| Compound | Space group | System | Functional | Remark | Result |
|---|---|---|---|---|---|
| GaAs | F-43m | interstitial He at the extrinsic stacking fault on (111), charge 0, relative to its lowest site in the bulk | HSE06 on r²SCAN geometries (VASP) | not checked against measurements | E_site (0.4 Å from the fault midplane toward the anion face, neighbors: 4 Ga) 0.006 eV; site energy E_site for a position adjacent to 3 Ga and 3 As, offset 3.2 Å from the middle of the fault toward the cation-polar face -0.189 eV |
| SiC | P6₃mc | substitutional Ti on the Si site at the (3,1) single Shockley stacking fault on the (0001) plane, 4H polytype, Zhdanov numbers counted towards the Si face, charge 0, relative to its cubic site in the bulk | r²SCAN (VASP) | not checked against measurements | relative defect energy ΔE at a cubic (k) site 0.9 Å from the fault mid-plane towards the anion-polar face 0.102 eV; site energy ΔE in a hexagonal (h) stacking environment, 1.6 Å from the centre of the planar defect towards the cation-terminated face 0.087 eV; relative defect energy ΔE at a cubic (k) site 3.5 Å from the fault mid-plane towards the anion-polar face 0.006 eV; site energy ΔE in a hexagonal (h) stacking environment, 4.1 Å from the centre of the planar defect towards the cation-terminated face -0.009 eV; site energy ΔE in a hexagonal (h) stacking environment, 14.2 Å from the centre of the planar defect towards the cation-terminated face 0.111 eV |
| GaP | F-43m | Y substituting for Ga at the (110) antiphase boundary, after sliding sideways from the ideal structure, charge 0, relative to its site in the bulk | HSE06 on r²SCAN geometries (VASP) | not checked against measurements; the reference site may not be converged | segregation energy at a site with 3 phosphorus and 1 gallium neighbours, 0.9 Å from the fault centre 0.792 eV; site energy at 2.9 Å from the fault center with 4 P neighbors -0.272 eV |
| Ge | Fd-3m | In substituting for Ge at the (111) coherent twin boundary, charge 0, with its carrier, as in a heavily doped crystal, relative to its site in the bulk | HSE06 on r²SCAN geometries (VASP) | not checked against measurements; the cell has little or no gap | relative energy of the site with local hexagonal stacking at a distance of 1.2 Å from the middle of the fault -0.045 eV; segregation energy in a cubic-stacked layer 2.1 Å from the fault centre -0.024 eV |